DFT results

Task: estimate the r2SCAN result for CaNi4S4O4 (space group C2/m) (remark: doubtful: the cell and its end members may not have kept one structure).
Answer: ΔH_mix relative to CaNi4O8 (R-3m) and CaNi4S8 (R-3m) 107.4 meV atom⁻¹